{"compound": "clean Si(001)-2×1 at an in-plane strain of +1.5%", "system": "reaction SiH4(g) → SiH3* + H* (dissociative adsorption) at the two atoms of one dimer (bare Si and bare Si), lateral cell area of 2.44 nm²", "method": "r2SCAN+rVV10", "d(Si-Si) of the new bond, product [Å]": 2.35, "new H-Si bond length in the product [Å]": 1.49}